gas-phase dissociation HNEtMe → CH2NHMe + CH3, parent molecule: ethylmethylamine; ωB97M-V//ωB97X-D3(BJ) (remark: not checked against measurements); bond dissociation energy at 0 K: 3.44 eV
gaseous YH3, name: yttrium trihydride; ωB97X-D3(BJ); Hirshfeld charge on the Y atom: 0.82 e; Hirshfeld charge on each H atom: -0.27 e
CoSi2 (space group Fm-3m, no. 225), random distribution of interstitial hydrogen, defect-to-lattice-site ratio 12.1:100; PBEsol (remark: not fully relaxed); typical distance from H to the nearest H: 3.35 Å; typical distance from H to the nearest Co: 1.47 Å; typical distance from H to the nearest Si: 1.96 Å; typical distance from Co to the nearest Co: 3.68 Å; typical distance from Co to the nearest Si: 2.28 Å; typical distance from Si to the nearest Si: 2.59 Å
reaction 3 Ir(acac)(CO)2(g) + 5 SiH4(g) → Ir3Si5(s) + 3 CH3C(O)CHCCH2(g) + 3/2 CO2(g) + 9/2 CO(g) + 10 H2(g) + 3/2 H2O(g), acac: acetylacetonate; RPBE//rev-vdW-DF2 (remark: this method missed its lab check, putting depositions too far uphill); electronic reaction energy: 2.59 eV; reaction free energy with each gas at 1 bar (200 °C): -6.23 eV; reaction free energy with each gas at 1 bar (300 °C): -7.87 eV; reaction free energy with each gas at 1 bar (400 °C): -9.54 eV